DFT results

Compound & Space group & Theory & Calculated excess of the least direct gap over the band gap by G0W0 with spin-orbit coupling [eV] \\
\hline
Mo₂NbLa₂TlO₁₂ & P1̄ & G0W0@r2SCAN (with r2SCAN's spin-orbit coupling added) & 0.10 \\